compound & symmetry & theory & remark & theoretical band gap [eV] \\
\hline
Ca$_7$Cu$_8$NiO$_{16}$ & Pmm2 & HSE06 & - & 2.6 \\
K$_3$Er$_2$(PO$_4$)$_3$ & C2/c & HSE06 & 4f levels left out & 6.9 \\
PtSbAs & Pnma & r²SCAN & - & 0.0 \\
KHg$_2$AlS$_4$ & I$\bar{4}$2m & r2SCAN+rVV10 & - & 0.3 \\